Relaxed structures from a DFT study of Ge at the coincidence interface of Mo(110) with Al-terminated α-Al2O3(0001)

They can include metastable forms and reference structures, such as a clean host or a free molecule. Learned potentials proposed many of the starting structures, and made any amorphous part.

A periodic cell (Al32GeMo70O48), relaxed in r2SCAN with the first 27 atoms held:
151
Lattice="6.3667 5.1451 0 -5.4572 7.7176 0 0.1768 0.0924 24.0714" pbc="T T T"
O 5.239 6.445 20.442
O 1.099 3.025 20.467
O 3.167 4.872 20.519
O 0.704 5.77 20.513
O -1.648 6.896 20.548
O 0.429 8.667 20.546
O -2.083 9.647 20.523
O 0.149 11.355 20.457
O -1.373 4.248 20.568
O 2.981 7.551 20.59
O -4.165 8.044 20.561
O 2.474 10.257 20.609
Al -0.515 2.808 21.089
Al 4.003 3.462 21.083
Al -3.272 6.664 21.111
Al 1.34 7.282 21.09
Mo -1.256 5.036 23.339
Mo 3.264 7.663 23.337
Mo 2.335 2.534 23.378
Mo 1.412 5.126 23.393
Mo -4.881 7.73 23.399
Mo 2.358 10.253 23.37
Mo 4.191 5.142 23.454
Mo -2.11 7.685 23.47
Mo -0.348 10.283 23.501
Mo 0.545 7.733 23.584
Mo -0.367 2.527 23.663
Mo 1.311 1.142 1.516
Mo -2.374 3.742 1.495
Mo 3.086 3.726 1.482
Mo 0.393 3.754 1.541
Mo -3.248 6.299 1.473
Mo -0.54 6.286 1.526
Mo 2.199 6.311 1.5
Mo -1.455 8.895 1.542
Mo 1.316 8.879 1.536
Mo 0.397 11.45 1.49
Mo 4.897 6.278 1.566
Mo -0.526 2.436 3.746
Mo -1.441 5.003 3.736
Mo 1.297 5.004 3.743
Mo 4.023 5.002 3.743
Mo -5.065 7.576 3.747
Mo -0.529 10.155 3.746
Mo 2.202 10.153 3.744
Mo 2.203 2.434 3.752
Mo -2.343 7.573 3.751
Mo 0.383 7.576 3.752
Mo 3.108 7.583 3.757
Mo 1.29 1.133 5.963
Mo -2.345 3.703 5.972
Mo 0.39 3.712 5.974
Mo 3.127 3.711 5.984
Mo -3.245 6.276 5.969
Mo -0.51 6.285 5.97
Mo 2.207 6.277 5.967
Mo 4.926 6.273 5.968
Mo -1.438 8.854 5.976
Mo 1.287 8.852 5.987
Mo 0.394 11.418 5.972
Mo -0.52 2.407 8.18
Mo 2.244 2.42 8.206
Mo -1.425 4.984 8.189
Mo 1.316 4.993 8.203
Mo 4.03 4.974 8.172
Mo -2.334 7.543 8.177
Mo 3.11 7.539 8.197
Mo -5.073 7.566 8.171
Mo 0.391 7.562 8.17
Mo -0.518 10.13 8.214
Mo 2.188 10.118 8.204
Mo 1.244 1.078 10.359
Mo -2.362 3.668 10.357
Mo 0.458 3.697 10.359
Mo -0.506 6.241 10.433
Mo 2.206 6.238 10.381
Mo -3.216 6.29 10.405
Mo 4.913 6.253 10.448
Mo -1.432 8.762 10.419
Mo 0.421 11.466 10.398
Mo 3.117 3.673 10.516
Mo 1.332 8.816 10.483
Mo -0.503 2.496 12.321
Mo -1.405 4.851 12.347
Ge -0.445 10.101 12.276
Mo 2.104 1.998 12.431
Mo 2.379 10.35 12.457
Al 2.917 7.707 12.846
Al -1.455 7.564 12.958
Al 6.032 5.076 13.136
Al 1.653 4.707 13.15
O 0.451 1.594 13.95
O -2.317 5.781 13.908
O 2.285 6.266 13.888
O 4.403 7.682 13.916
O -0.001 4.406 13.95
O -2.711 8.35 13.993
O 1.908 8.857 13.987
O 1.596 11.588 13.995
O 2.423 3.31 14.081
O 4.566 5.04 14.085
O -0.229 7.031 14.073
O -0.455 10.058 14.078
Al -0.567 2.932 15.043
Al 4.019 3.575 14.981
Al -3.308 6.835 15.01
Al 1.247 7.424 14.971
Al 1.926 1.821 15.349
Al -0.818 5.718 15.299
Al 3.762 6.252 15.253
Al 1 10.128 15.283
O -1.396 4.142 16.115
O 0.876 3.082 16.2
O 3.172 4.736 16.164
O 0.757 5.995 16.174
O 5.29 6.675 16.184
O -1.856 6.956 16.218
O 2.735 7.561 16.166
O -4.117 7.98 16.158
O 0.47 8.581 16.191
O -1.984 9.872 16.206
O 2.563 10.519 16.165
O 0.003 11.418 16.223
Al 3.412 9.107 17.046
Al 1.608 4.621 17.069
Al 6.133 5.247 17.061
Al -1.128 8.472 17.083
Al -0.445 2.842 17.627
Al 4.097 3.483 17.584
Al -3.185 6.701 17.611
Al 1.359 7.358 17.574
O 0.407 1.431 18.346
O 0.208 4.403 18.347
O 4.756 5.039 18.333
O 2.473 3.391 18.357
O -2.344 5.31 18.398
O 2.217 5.973 18.373
O -0.261 7.229 18.381
O 4.294 7.907 18.374
O -2.527 8.245 18.378
O 2.041 8.889 18.38
O -0.525 9.787 18.376
O 1.569 11.726 18.383
Al 1.908 1.764 19.405
Al -0.793 5.65 19.417
Al 3.757 6.29 19.392
Al 1.002 10.112 19.419
Al 1.649 4.525 19.637
Al 6.165 5.149 19.642
Al -1.103 8.388 19.679
Al 3.472 9.052 19.679

A periodic cell (Al32GeMo69O48), relaxed in r2SCAN with the first 27 atoms held:
150
Lattice="6.3667 5.1451 0 -5.4572 7.7176 0 0.1768 0.0924 24.0714" pbc="T T T"
O 5.239 6.445 20.442
O 1.099 3.025 20.467
O 3.167 4.872 20.519
O 0.704 5.77 20.513
O -1.648 6.896 20.548
O 0.429 8.667 20.546
O -2.083 9.647 20.523
O 0.149 11.355 20.457
O -1.373 4.248 20.568
O 2.981 7.551 20.59
O -4.165 8.044 20.561
O 2.474 10.257 20.609
Al -0.515 2.808 21.089
Al 4.003 3.462 21.083
Al -3.272 6.664 21.111
Al 1.34 7.282 21.09
Mo -1.256 5.036 23.339
Mo 3.264 7.663 23.337
Mo 2.335 2.534 23.378
Mo 1.412 5.126 23.393
Mo -4.881 7.73 23.399
Mo 2.358 10.253 23.37
Mo 4.191 5.142 23.454
Mo -2.11 7.685 23.47
Mo -0.348 10.283 23.501
Mo 0.545 7.733 23.584
Mo -0.367 2.527 23.663
Mo 1.312 1.153 1.519
Mo 3.088 3.736 1.489
Mo -2.372 3.752 1.501
Mo 0.394 3.767 1.543
Mo -3.245 6.31 1.48
Mo -0.536 6.297 1.53
Mo 2.201 6.322 1.505
Mo -1.452 8.906 1.545
Mo 1.318 8.89 1.54
Mo 0.398 11.458 1.496
Mo 4.898 6.287 1.571
Mo -1.439 5.021 3.749
Mo -0.521 2.455 3.76
Mo 2.209 2.454 3.759
Mo 1.298 5.024 3.755
Mo 4.026 5.024 3.753
Mo -5.063 7.598 3.759
Mo -2.345 7.593 3.759
Mo 0.388 7.596 3.766
Mo 3.113 7.605 3.767
Mo -0.525 10.175 3.754
Mo 2.207 10.173 3.755
Mo 1.294 1.16 5.975
Mo -2.344 3.743 5.997
Mo 0.392 3.739 5.988
Mo 3.123 3.742 5.991
Mo -3.238 6.313 5.98
Mo -0.51 6.322 5.986
Mo 2.221 6.307 5.995
Mo 4.928 6.305 5.984
Mo -1.435 8.889 5.989
Mo 1.295 8.883 5.995
Mo 0.393 11.444 5.974
Mo -0.521 2.445 8.201
Mo 2.234 2.455 8.224
Mo -1.418 5.028 8.207
Mo 1.306 5.044 8.216
Mo 4.049 4.997 8.206
Mo -5.08 7.586 8.186
Mo -2.327 7.611 8.201
Mo 0.399 7.61 8.184
Mo 3.118 7.594 8.224
Mo -0.506 10.171 8.231
Mo 2.187 10.176 8.239
Mo 1.203 1.077 10.369
Mo -2.322 3.726 10.398
Mo 0.48 3.766 10.386
Mo 2.232 6.284 10.377
Mo -3.173 6.38 10.409
Mo -0.481 6.373 10.411
Mo 3.099 3.668 10.466
Mo 4.906 6.295 10.475
Mo -1.383 8.929 10.462
Mo 1.366 8.883 10.493
Ge 0.416 11.445 10.538
Mo 2.153 1.979 12.394
Mo -0.451 2.616 12.374
Mo -1.382 5.06 12.369
Mo 2.436 10.37 12.42
Al 2.961 7.722 12.871
Al 1.685 4.678 13.139
Al 6.063 5.202 13.231
Al -0.935 8.467 13.289
O 0.004 4.353 13.902
O 2.297 6.236 13.861
O 4.416 7.638 13.948
O 1.62 11.621 13.906
O 0.455 1.607 13.998
O 2.451 3.288 14.044
O -2.347 5.587 14.038
O -0.244 7.011 14.015
O -2.643 8.393 13.989
O 1.888 8.801 13.956
O 4.568 5.005 14.068
O -0.407 9.962 14.077
Al 4.07 3.506 14.925
Al -3.265 6.84 14.94
Al 1.261 7.357 14.967
Al -0.57 2.903 15.072
Al 1.935 1.815 15.346
Al -0.863 5.693 15.287
Al 3.773 6.21 15.255
Al 1.008 10.085 15.264
O -1.379 4.107 16.148
O 3.182 4.693 16.145
O 0.745 5.949 16.135
O -4.106 7.955 16.127
O 0.885 3.067 16.199
O 5.293 6.643 16.195
O -1.849 6.951 16.208
O 2.738 7.524 16.162
O 0.479 8.529 16.192
O -1.977 9.854 16.21
O 2.552 10.501 16.162
O 0.021 11.4 16.199
Al 3.405 9.093 17.039
Al 1.613 4.601 17.056
Al 6.146 5.223 17.053
Al -1.124 8.457 17.089
Al -0.448 2.837 17.633
Al 4.095 3.476 17.553
Al -3.19 6.686 17.579
Al 1.358 7.351 17.571
O 0.412 1.423 18.342
O 0.212 4.396 18.349
O 4.759 5.026 18.326
O 2.477 3.383 18.355
O -2.346 5.303 18.392
O 2.217 5.962 18.36
O -0.259 7.216 18.381
O 4.29 7.895 18.378
O -2.527 8.232 18.373
O 2.04 8.879 18.378
O -0.522 9.78 18.369
O 1.572 11.721 18.377
Al 1.911 1.763 19.398
Al -0.795 5.646 19.412
Al 3.759 6.285 19.384
Al 1.001 10.112 19.413
Al 1.65 4.523 19.631
Al 6.166 5.148 19.636
Al -1.104 8.386 19.677
Al 3.472 9.051 19.675

A periodic cell (Al32GeMo69O48), relaxed in r2SCAN with the first 27 atoms held:
150
Lattice="6.3667 5.1451 0 -5.4572 7.7176 0 0.1768 0.0924 24.0714" pbc="T T T"
O 5.239 6.445 20.442
O 1.099 3.025 20.467
O 3.167 4.872 20.519
O 0.704 5.77 20.513
O -1.648 6.896 20.548
O 0.429 8.667 20.546
O -2.083 9.647 20.523
O 0.149 11.355 20.457
O -1.373 4.248 20.568
O 2.981 7.551 20.59
O -4.165 8.044 20.561
O 2.474 10.257 20.609
Al -0.515 2.808 21.089
Al 4.003 3.462 21.083
Al -3.272 6.664 21.111
Al 1.34 7.282 21.09
Mo -1.256 5.036 23.339
Mo 3.264 7.663 23.337
Mo 2.335 2.534 23.378
Mo 1.412 5.126 23.393
Mo -4.881 7.73 23.399
Mo 2.358 10.253 23.37
Mo 4.191 5.142 23.454
Mo -2.11 7.685 23.47
Mo -0.348 10.283 23.501
Mo 0.545 7.733 23.584
Mo -0.367 2.527 23.663
Mo 1.306 1.151 1.522
Mo 3.08 3.736 1.488
Mo -2.378 3.754 1.5
Mo 0.386 3.767 1.547
Mo -3.253 6.309 1.48
Mo -0.543 6.3 1.532
Mo 2.193 6.323 1.506
Mo -1.462 8.906 1.547
Mo 1.31 8.891 1.543
Mo 0.39 11.46 1.494
Mo 4.89 6.291 1.571
Mo -0.54 2.458 3.758
Mo 2.187 2.456 3.764
Mo -1.459 5.025 3.752
Mo 1.281 5.025 3.756
Mo 4.009 5.024 3.755
Mo -5.075 7.599 3.758
Mo -2.356 7.596 3.765
Mo 0.369 7.597 3.765
Mo 3.094 7.607 3.77
Mo -0.542 10.178 3.756
Mo 2.185 10.177 3.751
Mo 1.267 1.162 5.978
Mo -2.361 3.745 5.987
Mo 0.373 3.742 5.994
Mo 3.104 3.744 5.996
Mo -3.267 6.319 5.988
Mo -0.533 6.326 5.989
Mo 2.183 6.315 5.991
Mo 4.907 6.304 5.984
Mo -1.457 8.895 5.983
Mo 1.275 8.892 6
Mo 0.371 11.447 5.989
Mo -0.552 2.448 8.2
Mo 2.216 2.447 8.221
Mo -1.442 5.036 8.209
Mo 1.29 5.034 8.213
Mo 4.001 5.016 8.189
Mo -5.127 7.582 8.206
Mo -2.361 7.61 8.221
Mo 0.37 7.626 8.183
Mo 3.105 7.583 8.225
Mo 2.185 10.168 8.225
Mo -0.548 10.159 8.252
Mo 1.164 1.068 10.368
Mo -2.348 3.745 10.397
Mo 0.452 3.779 10.372
Mo -0.521 6.331 10.406
Mo 2.199 6.293 10.381
Mo -3.234 6.369 10.412
Mo 0.36 11.415 10.424
Mo 3.076 3.711 10.466
Mo 4.875 6.27 10.491
Mo 1.345 8.918 10.48
Ge -1.447 8.871 10.626
Mo 2.052 1.977 12.376
Mo -0.492 2.598 12.354
Mo -1.411 5.038 12.373
Mo 2.3 10.314 12.417
Al 2.964 7.684 12.848
Al 6.061 5.095 13.128
Al 1.679 4.66 13.153
Al -0.959 8.46 13.402
O 0.47 1.581 13.932
O 0.011 4.37 13.928
O 2.309 6.222 13.866
O 4.418 7.636 13.942
O 1.917 8.799 13.943
O -0.209 7.025 14.018
O -2.653 8.369 13.97
O 1.619 11.576 13.958
O 2.464 3.271 14.051
O 4.593 4.999 14.062
O -2.297 5.589 14.061
O -0.395 9.968 14.06
Al 4.072 3.514 14.924
Al -3.253 6.814 14.947
Al 1.291 7.357 14.975
Al -0.557 2.902 15.057
Al 3.796 6.203 15.242
Al 1.944 1.808 15.338
Al -0.843 5.68 15.288
Al 1.022 10.105 15.28
O 3.193 4.693 16.143
O 0.758 5.955 16.142
O -4.093 7.949 16.122
O 0.897 3.06 16.188
O -1.362 4.093 16.161
O 5.311 6.639 16.178
O -1.832 6.951 16.21
O 2.754 7.523 16.16
O 0.492 8.537 16.184
O -1.964 9.844 16.198
O 2.569 10.495 16.175
O 0.024 11.396 16.204
Al 6.158 5.225 17.049
Al 3.418 9.086 17.046
Al 1.623 4.597 17.054
Al -1.114 8.454 17.092
Al -0.445 2.84 17.622
Al 4.103 3.476 17.554
Al -3.18 6.685 17.582
Al 1.366 7.346 17.574
O 0.416 1.425 18.337
O 0.22 4.395 18.346
O 4.765 5.027 18.323
O 2.483 3.381 18.351
O -2.338 5.301 18.396
O 2.224 5.959 18.361
O -0.253 7.218 18.381
O 4.296 7.892 18.378
O -2.522 8.232 18.374
O 2.045 8.876 18.379
O -0.517 9.779 18.368
O 1.578 11.722 18.376
Al 1.912 1.762 19.397
Al -0.792 5.645 19.414
Al 3.762 6.284 19.385
Al 1.003 10.111 19.414
Al 1.652 4.523 19.631
Al 6.167 5.148 19.635
Al -1.103 8.386 19.679
Al 3.473 9.05 19.677

A periodic cell (Al32GeMo69O48), relaxed in r2SCAN with the first 27 atoms held:
150
Lattice="6.3667 5.1451 0 -5.4572 7.7176 0 0.1768 0.0924 24.0714" pbc="T T T"
O 5.239 6.445 20.442
O 1.099 3.025 20.467
O 3.167 4.872 20.519
O 0.704 5.77 20.513
O -1.648 6.896 20.548
O 0.429 8.667 20.546
O -2.083 9.647 20.523
O 0.149 11.355 20.457
O -1.373 4.248 20.568
O 2.981 7.551 20.59
O -4.165 8.044 20.561
O 2.474 10.257 20.609
Al -0.515 2.808 21.089
Al 4.003 3.462 21.083
Al -3.272 6.664 21.111
Al 1.34 7.282 21.09
Mo -1.256 5.036 23.339
Mo 3.264 7.663 23.337
Mo 2.335 2.534 23.378
Mo 1.412 5.126 23.393
Mo -4.881 7.73 23.399
Mo 2.358 10.253 23.37
Mo 4.191 5.142 23.454
Mo -2.11 7.685 23.47
Mo -0.348 10.283 23.501
Mo 0.545 7.733 23.584
Mo -0.367 2.527 23.663
Mo 1.307 1.152 1.517
Mo 3.084 3.74 1.486
Mo -2.381 3.756 1.494
Mo 0.391 3.768 1.54
Mo -3.253 6.313 1.475
Mo -0.546 6.299 1.53
Mo 2.194 6.324 1.502
Mo -1.461 8.908 1.544
Mo 1.309 8.891 1.538
Mo 0.391 11.461 1.492
Mo 4.894 6.293 1.57
Mo -1.449 5.032 3.743
Mo 1.283 5.027 3.748
Mo 4.01 5.022 3.748
Mo -0.541 10.181 3.75
Mo -0.545 2.457 3.751
Mo 2.19 2.458 3.763
Mo -5.077 7.599 3.755
Mo -2.357 7.603 3.759
Mo 0.371 7.607 3.759
Mo 3.097 7.611 3.761
Mo 2.189 10.182 3.753
Mo 1.271 1.173 5.975
Mo -2.361 3.745 5.974
Mo 0.371 3.752 5.973
Mo 3.113 3.75 5.984
Mo -3.268 6.32 5.982
Mo -0.541 6.326 5.971
Mo 2.193 6.318 5.955
Mo 4.92 6.316 5.974
Mo -1.452 8.894 5.995
Mo 1.267 8.894 5.986
Mo 0.362 11.458 5.998
Mo -0.542 2.464 8.201
Mo 2.208 2.464 8.205
Mo -1.448 5.042 8.202
Mo 1.273 5.035 8.151
Mo 3.974 5.044 8.214
Mo -5.115 7.603 8.211
Mo -2.365 7.604 8.201
Mo 0.403 7.61 8.184
Mo 3.112 7.614 8.175
Mo -0.537 10.174 8.228
Mo 2.182 10.181 8.215
Mo 1.228 1.13 10.353
Mo -2.364 3.734 10.407
Mo 0.468 3.814 10.387
Mo -3.264 6.345 10.395
Mo -0.539 6.344 10.417
Ge 2.192 6.299 10.379
Mo 0.39 11.455 10.438
Mo 3.114 3.681 10.458
Mo 4.911 6.319 10.485
Mo -1.454 8.897 10.451
Mo 1.292 8.912 10.483
Mo 2.128 2.025 12.388
Mo -0.499 2.599 12.358
Mo -1.412 5.052 12.375
Mo 2.271 10.302 12.407
Al 2.985 7.744 12.909
Al 1.665 4.64 13.223
Al 6.057 5.109 13.154
Al -0.939 8.471 13.283
O 2.297 6.238 13.801
O 0.454 1.582 13.939
O 0.001 4.368 13.944
O -0.224 7.031 14.016
O 4.425 7.629 13.97
O -2.642 8.392 13.981
O 1.922 8.808 13.982
O 1.621 11.586 13.953
O 2.459 3.267 14.089
O 4.58 4.996 14.072
O -2.305 5.585 14.06
O -0.388 9.953 14.088
Al 4.088 3.499 14.938
Al -3.245 6.832 14.931
Al 1.269 7.355 14.973
Al -0.548 2.892 15.072
Al 1.955 1.798 15.347
Al -0.851 5.684 15.285
Al 3.803 6.198 15.264
Al 1.023 10.096 15.289
O 3.191 4.693 16.147
O 0.76 5.943 16.129
O -4.092 7.945 16.126
O 0.901 3.052 16.198
O -1.361 4.088 16.166
O 5.315 6.634 16.195
O -1.833 6.948 16.212
O 2.752 7.509 16.154
O 0.498 8.526 16.204
O -1.961 9.847 16.218
O 2.57 10.494 16.181
O 0.029 11.396 16.215
Al 3.418 9.084 17.044
Al 1.623 4.594 17.058
Al 6.162 5.219 17.058
Al -1.114 8.449 17.093
Al -0.444 2.837 17.629
Al 4.104 3.47 17.563
Al -3.181 6.679 17.576
Al 1.365 7.347 17.575
O 0.417 1.422 18.343
O 0.22 4.394 18.348
O 4.764 5.024 18.329
O 2.483 3.381 18.357
O -2.338 5.299 18.398
O 2.222 5.959 18.361
O -0.252 7.212 18.383
O 4.295 7.889 18.38
O -2.521 8.228 18.375
O 2.048 8.874 18.381
O -0.515 9.775 18.375
O 1.58 11.72 18.38
Al 1.913 1.761 19.398
Al -0.792 5.645 19.413
Al 3.762 6.283 19.384
Al 1.004 10.111 19.415
Al 1.651 4.523 19.632
Al 6.168 5.148 19.637
Al -1.103 8.385 19.678
Al 3.474 9.05 19.676

A periodic cell (Al32GeMo69O48), relaxed in r2SCAN with the first 27 atoms held:
150
Lattice="6.3667 5.1451 0 -5.4572 7.7176 0 0.1768 0.0924 24.0714" pbc="T T T"
O 5.239 6.445 20.442
O 1.099 3.025 20.467
O 3.167 4.872 20.519
O 0.704 5.77 20.513
O -1.648 6.896 20.548
O 0.429 8.667 20.546
O -2.083 9.647 20.523
O 0.149 11.355 20.457
O -1.373 4.248 20.568
O 2.981 7.551 20.59
O -4.165 8.044 20.561
O 2.474 10.257 20.609
Al -0.515 2.808 21.089
Al 4.003 3.462 21.083
Al -3.272 6.664 21.111
Al 1.34 7.282 21.09
Mo -1.256 5.036 23.339
Mo 3.264 7.663 23.337
Mo 2.335 2.534 23.378
Mo 1.412 5.126 23.393
Mo -4.881 7.73 23.399
Mo 2.358 10.253 23.37
Mo 4.191 5.142 23.454
Mo -2.11 7.685 23.47
Mo -0.348 10.283 23.501
Mo 0.545 7.733 23.584
Mo -0.367 2.527 23.663
Mo 1.31 1.142 1.522
Mo -2.373 3.743 1.503
Mo 3.086 3.729 1.487
Mo 0.392 3.756 1.547
Mo -3.247 6.301 1.479
Mo -0.536 6.289 1.534
Mo 2.2 6.312 1.503
Mo -1.458 8.898 1.546
Mo 1.318 8.879 1.539
Mo 0.396 11.448 1.496
Mo 4.898 6.279 1.571
Mo -0.525 2.435 3.761
Mo 2.199 2.434 3.767
Mo -1.445 5.001 3.753
Mo 1.294 5.001 3.757
Mo 4.023 5.005 3.753
Mo -5.065 7.579 3.762
Mo -2.343 7.576 3.764
Mo 0.38 7.573 3.761
Mo 3.109 7.585 3.772
Mo -0.528 10.156 3.754
Mo 2.201 10.157 3.757
Mo 1.288 1.138 5.983
Mo -2.334 3.705 5.988
Mo 0.381 3.714 5.997
Mo 3.125 3.715 5.999
Mo -3.248 6.288 5.981
Mo -0.516 6.292 5.983
Mo 2.21 6.279 5.985
Mo 4.935 6.27 6.005
Mo -1.44 8.866 5.983
Mo 1.294 8.858 5.997
Mo 0.384 11.423 5.984
Mo -0.518 2.406 8.221
Mo 2.224 2.423 8.227
Mo -1.449 4.996 8.22
Mo 1.317 4.995 8.212
Mo 4.029 4.973 8.206
Mo -5.083 7.536 8.228
Mo 3.11 7.54 8.226
Mo -2.331 7.571 8.181
Mo 0.397 7.571 8.174
Mo -0.524 10.122 8.234
Mo 2.179 10.114 8.178
Mo 1.237 1.042 10.421
Mo -2.367 3.681 10.396
Mo 0.453 3.754 10.382
Mo 2.244 6.229 10.383
Ge -3.13 6.31 10.383
Mo -0.446 6.33 10.39
Mo 0.445 11.352 10.449
Mo 3.138 3.656 10.486
Mo 4.925 6.232 10.499
Mo -1.453 8.844 10.462
Mo 1.304 8.836 10.494
Mo -1.501 5.072 12.336
Mo 2.099 2.003 12.397
Mo -0.492 2.616 12.36
Mo 2.161 10.227 12.408
Al 2.961 7.675 12.845
Al 1.651 4.695 13.124
Al 6.047 5.122 13.163
Al -0.952 8.496 13.29
O -0.041 4.374 13.853
O 2.283 6.243 13.864
O 4.399 7.645 13.944
O 1.906 8.828 13.944
O 0.44 1.599 13.952
O 2.437 3.308 14.044
O -0.231 7.066 14.022
O -2.659 8.409 13.981
O 1.608 11.595 13.956
O 4.569 5.015 14.068
O -2.303 5.624 14.056
O -0.398 9.981 14.08
Al 4.056 3.523 14.923
Al -3.263 6.843 14.931
Al 1.26 7.38 14.971
Al -0.579 2.915 15.054
Al 3.775 6.217 15.249
Al 1.929 1.818 15.34
Al -0.864 5.717 15.268
Al 1.001 10.129 15.3
O -1.374 4.116 16.146
O 3.178 4.707 16.146
O 0.742 5.962 16.128
O -4.109 7.963 16.122
O 0.881 3.078 16.179
O 5.293 6.656 16.187
O -1.848 6.969 16.212
O 2.737 7.539 16.153
O 0.486 8.553 16.199
O -1.981 9.864 16.203
O 2.558 10.51 16.178
O 0.009 11.416 16.213
Al 1.607 4.612 17.048
Al 3.411 9.101 17.039
Al 6.146 5.239 17.052
Al -1.127 8.467 17.086
Al -0.452 2.847 17.619
Al 4.091 3.486 17.555
Al -3.188 6.692 17.576
Al 1.358 7.361 17.573
O 0.41 1.433 18.337
O 0.213 4.401 18.345
O 4.758 5.035 18.328
O 2.473 3.388 18.352
O -2.344 5.309 18.395
O 2.216 5.969 18.358
O -0.258 7.223 18.381
O 4.29 7.9 18.376
O -2.528 8.238 18.374
O 2.042 8.885 18.381
O -0.525 9.787 18.37
O 1.572 11.728 18.378
Al 1.91 1.766 19.394
Al -0.795 5.649 19.41
Al 3.759 6.288 19.383
Al 1.001 10.115 19.411
Al 1.65 4.525 19.628
Al 6.166 5.149 19.635
Al -1.104 8.387 19.676
Al 3.472 9.053 19.674

A periodic cell (Al32GeMo69O48), relaxed in r2SCAN with the first 27 atoms held:
150
Lattice="6.3667 5.1451 0 -5.4572 7.7176 0 0.1768 0.0924 24.0714" pbc="T T T"
O 5.239 6.445 20.442
O 1.099 3.025 20.467
O 3.167 4.872 20.519
O 0.704 5.77 20.513
O -1.648 6.896 20.548
O 0.429 8.667 20.546
O -2.083 9.647 20.523
O 0.149 11.355 20.457
O -1.373 4.248 20.568
O 2.981 7.551 20.59
O -4.165 8.044 20.561
O 2.474 10.257 20.609
Al -0.515 2.808 21.089
Al 4.003 3.462 21.083
Al -3.272 6.664 21.111
Al 1.34 7.282 21.09
Mo -1.256 5.036 23.339
Mo 3.264 7.663 23.337
Mo 2.335 2.534 23.378
Mo 1.412 5.126 23.393
Mo -4.881 7.73 23.399
Mo 2.358 10.253 23.37
Mo 4.191 5.142 23.454
Mo -2.11 7.685 23.47
Mo -0.348 10.283 23.501
Mo 0.545 7.733 23.584
Mo -0.367 2.527 23.663
Mo 1.312 1.154 1.519
Mo 3.086 3.74 1.488
Mo -2.376 3.756 1.502
Mo 0.389 3.766 1.546
Mo -3.249 6.311 1.48
Mo -0.541 6.302 1.533
Mo 2.196 6.322 1.506
Mo -1.456 8.91 1.548
Mo 1.314 8.891 1.541
Mo 0.397 11.462 1.497
Mo 4.892 6.29 1.571
Mo -0.527 2.459 3.761
Mo 2.194 2.457 3.766
Mo -1.449 5.031 3.753
Mo 1.289 5.031 3.757
Mo 4.016 5.027 3.754
Mo -5.077 7.599 3.76
Mo -2.351 7.601 3.769
Mo 0.379 7.603 3.763
Mo 3.103 7.614 3.775
Mo -0.536 10.179 3.756
Mo 2.196 10.181 3.759
Mo 1.284 1.176 5.991
Mo -2.35 3.743 5.989
Mo 3.112 3.75 5.989
Mo 0.366 3.751 5.981
Mo -3.253 6.323 5.991
Mo -0.518 6.326 6.001
Mo 2.196 6.321 5.979
Mo 4.919 6.316 5.989
Mo -1.443 8.896 5.986
Mo 1.272 8.899 6.014
Mo 0.386 11.459 5.992
Mo -0.532 2.461 8.216
Mo 2.197 2.456 8.175
Mo -1.429 5.042 8.216
Mo 1.314 5.044 8.218
Mo 4.008 5.029 8.173
Mo -5.111 7.583 8.213
Mo -2.351 7.605 8.217
Mo 0.387 7.626 8.185
Mo 3.112 7.601 8.238
Mo 2.2 10.171 8.223
Mo -0.559 10.187 8.265
Mo 1.193 1.135 10.373
Mo -2.321 3.753 10.414
Mo 0.508 3.805 10.4
Mo 2.197 6.341 10.365
Mo -3.212 6.355 10.417
Mo -0.505 6.384 10.431
Mo -1.439 8.876 10.44
Mo 0.468 11.465 10.432
Mo 4.875 6.231 10.521
Mo 1.313 8.911 10.502
Ge 3.225 3.761 10.556
Mo 2.135 1.955 12.38
Mo -0.452 2.625 12.364
Mo -1.398 5.051 12.39
Mo 2.337 10.322 12.433
Al 2.985 7.674 12.843
Al 6.076 5.105 13.145
Al 1.614 4.684 13.178
Al -0.935 8.462 13.283
O 0.478 1.562 13.93
O 2.306 6.217 13.857
O 4.43 7.62 13.94
O 1.925 8.787 13.922
O 2.467 3.301 13.992
O -0.008 4.355 13.96
O -0.223 7.016 14.012
O -2.639 8.377 13.991
O 1.623 11.575 13.966
O 4.598 4.996 14.059
O -2.31 5.576 14.068
O -0.393 9.949 14.079
Al 4.075 3.504 14.909
Al -3.247 6.821 14.947
Al 1.277 7.36 14.962
Al -0.565 2.889 15.07
Al 3.793 6.194 15.239
Al 1.944 1.789 15.335
Al -0.849 5.682 15.296
Al 1.013 10.105 15.281
O 3.186 4.685 16.131
O 0.757 5.95 16.139
O -4.095 7.942 16.131
O 0.901 3.051 16.179
O -1.364 4.085 16.172
O 5.307 6.631 16.183
O -1.835 6.946 16.217
O 2.751 7.518 16.151
O 0.495 8.531 16.187
O -1.972 9.849 16.195
O 2.565 10.489 16.178
O 0.02 11.397 16.207
Al 3.411 9.081 17.044
Al 1.622 4.592 17.05
Al 6.155 5.219 17.052
Al -1.117 8.455 17.085
Al 4.099 3.474 17.548
Al -0.449 2.839 17.626
Al -3.183 6.682 17.582
Al 1.363 7.343 17.567
O 0.413 1.424 18.338
O 2.481 3.38 18.35
O 0.22 4.392 18.345
O 4.762 5.025 18.324
O -2.341 5.299 18.399
O 2.223 5.957 18.358
O -0.254 7.215 18.381
O 4.292 7.888 18.38
O -2.523 8.232 18.373
O 2.043 8.872 18.379
O -0.519 9.778 18.366
O 1.576 11.719 18.38
Al 1.912 1.762 19.395
Al -0.793 5.645 19.412
Al 3.761 6.284 19.383
Al 1.002 10.11 19.412
Al 1.652 4.523 19.628
Al 6.166 5.148 19.635
Al -1.103 8.385 19.675
Al 3.473 9.05 19.676
